Computed values

a-InGaZnO₄, O atom (bonded to 2 In and 2 Zn; 3.11 Å from the defect) at an O vacancy holding one H (charge +1; as H on metal; the missing O was bonded to 3 In and 1 Zn; nearest metals In at 2.1 Å, In at 2.3 Å, In at 2.4 Å, Zn at 2.4 Å and Zn at 3.0 Å) by r2SCAN meta-GGA (remark: not checked against measurements; a learned potential made the glass; without the cell's charged background, about 0.2 eV higher per unit of positive charge; with the core hole its sign may differ) => initial-state O 1s binding-energy shift (relative to its element's mean in the defect-free film) 0.24 eV, initial-state O 1s binding-energy shift (relative to the same atom without the defect) 0.32 eV